DFT results

an antiparallel bilayer of SnS2 in AbC AcB stacking, under a vertical pressure of 1 GPa, sites lettered from the bottom, anions in capitals | HSE06-D3(BJ) on r²SCAN+rVV10 geometries (remark: not checked against measurements) | electrostatic potential jump from the vacuum below to the vacuum above: 11.6 mV